DFT results

Task: estimate the r2SCAN+U result for Mg2CoTa2O8 [C2/c, #15].
Answer: Pugh's ratio B/G 2.23, P-wave velocity V_P 6.03 km s⁻¹, S-wave velocity V_S 3.19 km s⁻¹, v_m 3.57 km s⁻¹, Debye temperature 476 K and amorphous limit of the lattice thermal conductivity 1.4 W m-1 K-1